First-principles data

Nb on Hf's site next to S on O's site in monoclinic HfO2 (P21/c) (charge 0, spin 1/2, on the O site with 3 Hf at a mean 2.08 Å, about C1 symmetry, nucleus: Hf with 7 O at 2.04 to 2.25 Å, 3.35 Å from the atom with the most spin) was studied in DD-PBE0 on HSE06 geometries (remark: hardly checked against measurements for such a metal; the isotropic part lacks core polarization), where its Hf-177 isotropic HFCC equals 15.9 MHz and its ¹⁷⁷Hf anisotropic hyperfine parameter b (A∥ = a + 2b) equals -0.36 MHz.
Within DD-PBE0 on HSE06 geometries, a nearest-neighbor S_{O}–Al_{Si} pair in α-quartz silicon dioxide (+2 charge state, S = 1/2, symmetry close to C1) is found to have a net spin magnetization summed over all Al sites of 0.00 electrons, a net spin magnetization summed over all O sites of 0.25 electrons, a net spin magnetization summed over all S sites of 0.75 electrons and a net spin magnetization summed over all Si sites of 0.00 electrons.